DFT results

r2SCAN+rVV10 gives perovskite BaZrO3 with 2 substitutional Sc_Zr and 1 V_O in 8 formula units (lowest arrangement found, stress-free, space group P4/mmm) (remark: not checked against measurements; its symmetry isn't settled) a Zr-site ECoN of 6, a greatest distance of any Zr atom from its ideal site of 0.02 Å, an average Sc–ligand bond length of 2.045 Å, a d_min of Sc bonds of 1.940 Å, a Sc-site ECoN of 4.9 and a greatest distance of any Sc atom from its ideal site of 0.16 Å.
r2SCAN+rVV10 gives ZrO2 in the polar orthorhombic Pca2_1 phase (clamped to the polar phase's (011) plane at -2% biaxial strain, in its own lowest orientation) an effective coordination of Zr atoms of 6.8, a mean bond distance of Zr to its bonded neighbours of 2.134 Å, an effective coordination of O atoms of 3.4 and a mean bond distance of O to its bonded neighbours of 2.133 Å.